At the RPBE at r2SCAN's lattice level, the O-Zn pair (O_As–Zn_Ga) in zinc blende gallium monoarsenide (F-43m) (charge 0, C3v symmetry) shows an O–Ga separation averaged over 3 neighbours of the defect's oxygen atom (64-site supercell, single-k-point sampling) of 2.042 Å. At the optB88-vdW//rev-vdW-DF2 level, the reaction Cu(hfac)(cod)* → Cu(cyclo[CH2CH2CHCHCH2CHCHCH])(hfac)* + H* on Al-terminated θ-CuAl2(001) precovered with 1.6 hfac per nm² (1.83 nm² cell, cod: 1,5-cyclooctadiene, hfac: hexafluoroacetylacetonate) (remark: the same calculation in rev-vdW-DF2 missed its lab check on clean surfaces' barriers; the barrier may be far too high, as the path may not begin at the reactant's lowest pose; the surface itself rearranges; the layer rearranges into a higher form than its reference, and a lower one may exist; the barrier may be too low, as DFT didn't follow the whole path; it binds differently on the clean surface) shows a TS energy shift, covered minus clean surface, gas-referenced of 1.04 eV. At the r2SCAN+rVV10 level, a loss peak (mostly the O-H stretch of weakly hydrogen-bonded OH bonded to Si; the higher in wavenumber of 2 such) in the infrared difference spectrum (after less before, reacting groups only, field normal to the surface, 20 cm-1 line width) of the step O-H* + SiMe3(NC4H8) → O-SiMe2(NC4H8)* + CH4 on α-cristobalite SiO2(101) with 4.9 single silanols per nm² (1.6 nm² cell) (remark: such values missed their lab check in r2SCAN+rVV10; the product may have lower forms) shows a harmonic frequency of 3773 1/cm. At the HSE06 on r2SCAN geometries level, an O atom (bonded to 1 In, 1 Ga and 2 Zn; 2.80 Å from the defect) at interstitial H (charge -1; as a hydroxyl; nearest metals Ga at 2.4 Å, Zn at 2.6 Å, In at 2.8 Å, Ga at 3.0 Å and Ga at 3.1 Å) in amorphous In-Ga-Zn oxide (In:Ga:Zn = 2:3:1) (remark: such values missed their lab check; a learned potential made the glass; metals trap two of the electrons, and in HSE06 such forms are almost never as stable as charge +1; includes a lasting rearrangement of the glass) shows a C_Q (e²qQ/h) of ¹⁷O of 2.67 MHz. At the HSE06 ΔSCF on r2SCAN geometries level, the Cl-P pair (Cl_C–P_C) in 4H-carborundum (4H polytype, charge 0, on the C site with 4 Si at 1.88 to 1.90 Å and the C site with 4 Si at 1.89 Å, atom: P with 4 Si at 2.10 to 2.15 Å, part of the defect) (remark: such values missed their lab check, which had only other elements) shows a P 2p binding energy minus that of phosphorus substituting for silicon in charge state +1 of -3.63 eV. According to PBEsol ΔSCF on r2SCAN+rVV10 geometries, a C atom (bonded to 3 H and Si; one of 3 alike) of intact adsorbed SiMe3(NMe2) on clean (110)-oriented RuAl surface (coverage 1.00 per nm²) (remark: not checked against measurements; the hole is probably overscreened in this small cell; a charge-transfer final state, so the main line may lie higher) has a core-level C 1s binding-energy shift (relative to C bonded to 3 H and Si in gaseous SiMe3(NMe2), after adding the adsorbate-free surface's work function) of 0.16 eV. At the RPBE//rev-vdW-DF2 level, the surface step AlH(CH₃)₂(ads) → AlH(CH₃)(ads) + CH₃(ads) on Al/Ni-terminated NiAl(110) with a preadsorbed CH₃ coverage of 7.5 nm⁻² (0.94 nm² cell) (remark: this method puts whole depositions too far uphill; the layer rearranges into a lower form than its reference; an adsorbed state may be short-lived) shows a ΔE_r (each adsorbed species calculated separately) of -0.28 eV. According to r2SCAN+rVV10//rev-vdW-DF2, HCOOH* → CHOH* + O* on Ru(0001) at a p-cymene precoverage of 0.6 nm⁻² (1.59 nm² cell, cymene: p-cymene) (remark: the same calculation in rev-vdW-DF2 missed its lab check on clean surfaces' barriers; any barrier to entering the layer is left out) has a TS energy vs. gas-phase reactant of -0.50 eV.